pentatantalum trisilicide [Fmmm], Pt(Ta) center (site 1 of 3), 1 of 20 replaced by SevenNet-l3i5 (machine-learned potential) => energy of substitution 0.57 eV
SnHfSrRaO6 [F-43m], K(Ra) center, 1 of 4 replaced by DFT-PBEsol => energy of substitution 4.01 eV
BeP2 [C2/c], Rh substituting for P (site 1 of 5), 1 in 16 by r²SCAN+rVV10 => energy of substitution 1.42 eV
defect chalcopyrite cadmium aluminum selenide [I-4], Ga(Al) center (site 1 of 2), 1 of 10 replaced by PET-MAD-S 1.6+D3(BJ) (machine-learned potential) => energy of substitution 0.78 eV
LaPd2Ge [Pnma], Cu substituting for Pd, 1 in 16 by DFT-PBEsol => energy of substitution 1.06 eV
Al4Sc5La [P4/mmm], Ba(La) center, 1 of 4 replaced by r²SCAN+SOC (remark: doubtful: it includes the strain energy of another functional's geometry) => energy of substitution 1.04 eV
Zn3Cd3Se5Te [Cm], In(Cd) center (site 2 of 3), 1 of 9 replaced by DFT-PBEsol => energy of substitution 0.99 eV
Ag5MgCa4 [P4/mmm], Sn(Mg) center, 1 of 4 replaced by BEEF-vdW (remark: doubtful: it includes the strain energy of another functional's geometry) => energy of substitution 0.15 eV